Computed values

AsNa6O8Sb (No. 195)
functional: MACE-MPA-0 (machine-learned potential)
formation energy from the elements: -1.74 eV/atom

IrO6Sr2Ti (No. 87)
functional: PBE+U
remark: doubtful: the average over energy may be far from the value at the Fermi level itself, and can even change the other way
DOS near EF (about ±0.4 eV): 0.358 states/eV per atom